| crystal | case | theory | remark | result |
|---|---|---|---|---|
| bare (0001) face of beta-Si3N4 | surface N atom (bonded to 2 Si, and to Si of the adsorbate; 0.1 Å below the adsorbate-free surface's top heavy atom) beside reacted SiH(NMe2)3 (split into C6H18N3Si (on N and Si) and H (on N)), surface coverage 0.67 nm⁻² | HSE06 ΔSCF on r²SCAN+rVV10 geometries | its lab check passed, but had no case like this; the surface is metastable, as it has a lower form; other products may be lower | core-level N 1s binding energy (from the vacuum level of the adsorbate-free surface, calibrated to one measured line) 403.23 eV; core-level N 1s binding-energy shift (relative to the substrate's own line) 0.57 eV |
| clean hexagonal 4H-SiC(11-20) | N atom (in C4H12NSi; bonded to 2 C and Si, and to Si of the surface) of reacted SiMe3(NMe2) (split into C4H12NSi (on C and Si) and CH3 (on Si)), surface coverage 0.93 nm⁻² | PBEsol ΔSCF on r²SCAN+rVV10 geometries | its lab check passed, but had no case like this; other products may be lower | core-level N 1s binding energy (from the vacuum level of the adsorbate-free surface, calibrated to one measured line) 405.68 eV |